Calculated properties

Within LDA, In2BrI [Cm] is found to have a ΔE$_{f}$ of -0.75 eV/atom.

Within PBE, trigonal lanthanum iron arsenide (LaFe$_{2}$As$_{2}$) [P3$_{2}$21, No. 154] is found to have a ΔE$_{f}$ of -0.58 eV/atom.

Within LDA, Co3N4 [Fd-3m] is found to have a ΔE$_{f}$ of -0.22 eV/atom.

NiAg [P4/mmm] was studied in PBEsol, where its ΔE$_{f}$ equals 0.28 eV/atom.

Within rev-vdW-DF2, monoclinic ordered Sn$_{0.5}$Si$_{0.5}$SSe [P2/m, No. 10] is found to have a ΔE$_{f}$ of -0.38 eV/atom.

Within LDA, ZB gallium arsenide is found to have a ΔE$_{f}$ of -0.33 eV/atom. Experimentally, it has a formation enthalpy of -74 kJ/mol (zincblende).

W4S2Se3Te3 [P3m1] was studied in rVV10, where its ΔE$_{f}$ equals -0.34 eV/atom.

Within PBEsol, Ga5P2As2Sb [Imm2] is found to have a ΔE$_{f}$ of -0.27 eV/atom.

Within PBE, cubic Cr$_{3}$Si (trichromium silicide) [Pm$\bar{3}$n, No. 223] (remark: doubtful: it includes the strain energy of another functional's geometry) is found to have a ΔE$_{f}$ of -0.34 eV/atom. In experiments on Cr3Si (Pm-3n), the formation enthalpy is -30 kcal/mol, or -0.325 eV/atom (298 K).

tetragonal ordered Cd$_{0.25}$Zn$_{0.75}$Te [P$\bar{4}$m2, No. 115] was studied in PBEsol, where its ΔE$_{f}$ equals -0.39 eV/atom.

Within LDA, tetragonal tin mercury sulfide (SnHgS$_{2}$) [P$\bar{4}$m2, No. 115] is found to have a ΔE$_{f}$ of -0.16 eV/atom.

tetragonal copper hafnium sulfide (Cu$_{4}$HfS$_{4}$) [I$\bar{4}$2m, No. 121] was studied in PBE, where its ΔE$_{f}$ equals -0.60 eV/atom.

trigonal ordered Mg$_{0.5}$Zn$_{0.5}$O [P3m1, No. 156] was studied in PBE+D3(BJ) (remark: doubtful: it includes the strain energy of another functional's geometry), where its ΔE$_{f}$ equals -2.01 eV/atom.

Within PBEsol, orthorhombic TiGe$_{2}$ (titanium digermanide) [Cmcm, No. 63] is found to have a ΔE$_{f}$ of -0.51 eV/atom.

orthorhombic Ir-Co-Ni compound IrCo$_{2}$Ni [Pmm2, No. 25] was studied in PBE, where its ΔE$_{f}$ equals 0.01 eV/atom.

orthorhombic ordered Si$_{0.5}$Ge$_{0.5}$O$_{2}$ [Pnc2, No. 30] was studied in r2SCAN, where its ΔE$_{f}$ equals -2.32 eV/atom.

Within PET-OMat-S (machine-learned potential), NiSnH3 [Cmcm] (remark: doubtful: it includes the strain energy of another functional's geometry) is found to have a ΔE$_{f}$ of 0.12 eV/atom.

Within PBEsol, WMoGeSi3 [Amm2] is found to have a ΔE$_{f}$ of -0.41 eV/atom.

rhombohedral scandium carbide (Sc$_{4}$C$_{3}$) [R$\bar{3}$m, No. 166] was studied in PBEsol, where its ΔE$_{f}$ equals -0.34 eV/atom.

Pt₂Ru₂GeSi₃ [No. 6] was studied in SevenNet-0 (machine-learned potential), where its ΔE$_{f}$ equals -0.62 eV/atom.

SrHfSb2S2 [P4mm] was studied in PBEsol, where its ΔE$_{f}$ equals -1.03 eV/atom.

Within PET-MAD-S 1.6 (machine-learned potential), monoclinic ordered Hf$_{0.25}$Zr$_{0.5}$Ti$_{0.25}$N [C2/m, No. 12] is found to have a ΔE$_{f}$ of -1.94 eV/atom.

Within vdW-DF-cx, rhombohedral ordered CdI$_{1.5}$Cl$_{0.5}$ [R$\bar{3}$m, No. 166] is found to have a ΔE$_{f}$ of -1.07 eV/atom.

Within WC, trigonal copper scandium gallium oxide (Cu$_{2}$ScGaO$_{4}$) [P$\bar{3}$1m, No. 162] (remark: doubtful: it includes the strain energy of another functional's geometry) is found to have a ΔE$_{f}$ of -1.89 eV/atom.